compound & case & functional & remark & Hf-177 isotropic HFCC [MHz] & ¹⁷⁷Hf anisotropic hyperfine parameter b (A∥ = a + 2b) [MHz] \\
\hline
m-HfO2 & Cu_i–Si_Hf, charge 0, spin 1/2, about C1 symmetry, nucleus: Hf with 7 O at 2.04 to 2.24 Å, 5.13 Å from the atom with the most spin & PBEsol on HSE06 geometries & hardly checked against measurements for such a metal; the isotropic part lacks core polarization & 6.96 & 0.63 \\